First-principles data

According to MACE-MPA-0 (machine-learned potential), HfLa2PbO6 (P21/c) has a formation energy of -3.14 eV per atom.

At the DFT-PBEsol level, V3GeN (Cmcm) (pressurized to 5 GPa) shows a volume of 11.3 Å³ per atom.